DFT results

formula; case; theory; remark; adsorbate-induced vacuum level shift relative to the adsorbate-free surface [eV]
amorphous SiO₂ with a surface OH density of 4.1 nm⁻²; adsorbed product of the step O-H* + O-Zr(NMe2)3* → (O)2Zr(NMe2)2* + HNMe2 (earlier: Zr(NMe2)4 binds at O-H and loses NMe2 as HNMe2), coverage 0.69 per nm²; r²SCAN on r²SCAN+rVV10 geometries; "one small patch, and a learned potential made the glass; the surface is metastable, as it has a lower form; the product may have lower forms"; -0.32
bare α-Al2O3(0001); intact adsorbed SiHMe3, coverage 0.73 per nm²; r²SCAN on r²SCAN+rVV10 geometries; at best metastable, as a reacted form is lower; -0.57